## trisilicon tetranitride (space group P63/m, hexagonal), β-Si3N4-type phase, compressive loading in the [2-1-10] direction, remaining stresses relaxed to zero
DFT-r2SCAN results
distance between the Si-N neighbours that the load stretches most (at 0% compressive strain): 1.735 Å
distance between the Si-N neighbours that the load stretches most (at 0.8% compressive strain): 1.736 Å
distance between the Si-N neighbours that the load stretches most (at 2% compressive strain): 1.738 Å
distance between the Si-N neighbours that the load stretches most (at 4% compressive strain): 1.741 Å
distance between the Si-N neighbours that the load stretches most (at 6% compressive strain): 1.745 Å
distance between the Si-N neighbours that the load stretches most (at 8% compressive strain): 1.749 Å